Calculated properties

DD-r2SCAN gives the Si–O complex (Si$_{\mathrm{C}}$–O$_{\mathrm{i}}$) in 4H-SiC (on the hexagonal site of C, net spin 0 μB at charge +2 and 1 μB at charge +1, in a metastable form at charge +1) (remark: one charge is never the lowest (negative U); such values missed their lab check) a vertical emission energy if radiative (electron capture at charge +2) of 0.81 eV, a vertical photoionization energy (electron release from charge +1) of 3.05 eV, a vertical emission energy if radiative (hole capture at charge +1) of 0.46 eV and a vertical photoionization energy (hole release from charge +2) of 2.69 eV.